{"formula": "tetragonal SrC2", "sg": "I4/mmm, no. 139", "xc": "diffusion Monte Carlo on cohesion (with LDA's fixed nodes, against r²SCAN)", "change in cohesive energy on going from DFT to diffusion QMC [eV per atom]": -0.02}